{"compound": "ordered In0.4Ga0.6P0.2Sb0.8", "space_group": "Cm, no. 8", "system": "neutral In monovacancy (site 1 of 2), 30-site supercell", "method": "SCAN+rVV10", "remark": "doubtful", "M_tot per cell [μB]": 0.333, "maximum local spin moment [μB]": 0.044}
{"compound": "baddeleyite-type TiO2", "system": "W-for-Ti substitution, 1 of 8 replaced", "method": "r2SCAN meta-GGA", "M_tot per cell [μB]": 2}
{"compound": "potassium vanadium chloride KVCl6", "space_group": "F-43m, no. 216", "system": "Mo-for-vanadium substitution, 1 of 4 replaced", "method": "DFT-LDA", "M_tot per cell [μB]": 0.919, "maximum local spin moment [μB]": 0.335}
{"compound": "chalcopyrite CuGaTe2", "space_group": "I-42d, no. 122", "system": "Zr-for-Cu substitution, 1 of 8 replaced", "method": "HLE16", "remark": "doubtful: the moment doesn't fit the electron count, so bands are partly filled on this k-mesh", "M_tot per cell [μB]": 2.698, "maximum local spin moment [μB]": 1.413}